Computed values

a single Au atom adsorbed on Cu(110) at a biaxial strain of −1.5% was studied in r2SCAN+rVV10, where its d_min(adatom–Cu) at the lowest-energy adsorption site equals 2.56 Å, its perpendicular height over the clean surface's highest atom, in the most favorable site equals 1.37 Å, its QTAIM (Bader) charge at the minimum-energy site equals -0.42 e and its absolute Hirshfeld spin moment of the adatom at its most stable site equals 0.00 μ_B.